First-principles data

Calculations on CaRu2O6 (space group P-31m) with r2SCAN yield a formation energy from the elements of -1.66 eV atom⁻¹.
With r2SCAN, we obtain for Y3Co2Si3 (space group Cmcm) a formation energy from the elements of -0.73 eV atom⁻¹.
Calculations on Y2ZrO5 (space group P21/m) with r2SCAN yield a formation energy from the elements of -3.82 eV atom⁻¹.
Calculations on Tl2ZnBr4 (space group P212121) with r2SCAN+rVV10 yield a formation energy from the elements of -0.99 eV atom⁻¹.